AuAlTeS (#9) was studied in r²SCAN+rVV10, where its magnetic moment per atom equals 0.00 μB/atom.
NdPtAl (#62) was studied in r²SCAN (remark: 4f moments left out), where its magnetic moment per atom equals 0.00 μB/atom.
Within r²SCAN, Y2Sc2Ge2O (#139) is found to have a magnetic moment per atom of 0.23 μB/atom.
Within r²SCAN, Pt4GaSi3 (#6) is found to have a magnetic moment per atom of 0.00 μB/atom.
AgGeSiP3 (#8) was studied in HSE, where its magnetic moment per atom equals 0.00 μB/atom.
Within GGA-PBEsol, Mg3PdCu (#63) is found to have a magnetic moment per atom of 0.00 μB/atom.
Within PBE0, CrZr8Si7O32 (#82) (remark: the magnetic order is undecided) is found to have a magnetic moment per atom of 0.04 μB/atom.
Hf3TiN (C2/m) was studied in r²SCAN, where its magnetic moment per atom equals 0.00 μB/atom.
Within r²SCAN+rVV10, AgSbBr4 (C2/c) is found to have a magnetic moment per atom of 0.00 μB/atom.
Within r²SCAN+rVV10, Y6In3O2 (#139) is found to have a magnetic moment per atom of 0.00 μB/atom.
ordered MgTe0.75Se0.25 (#121) was studied in r²SCAN+rVV10, where its magnetic moment per atom equals 0.00 μB/atom.
Mg16Nb31VO96 (#1) was studied in r²SCAN, where its magnetic moment per atom equals 0.00 μB/atom.
Within rev-vdW-DF2, Ga2GeBr8 (#12) is found to have a magnetic moment per atom of 0.00 μB/atom.
Within r²SCAN+rVV10, NbP (#109) is found to have a magnetic moment per atom of 0.00 μB/atom.
Within r²SCAN, MnNi4Zn3 (#123) is found to have a magnetic moment per atom of 0.62 μB/atom.
Within r²SCAN, V6MoMn (#123) is found to have a magnetic moment per atom of 0.00 μB/atom.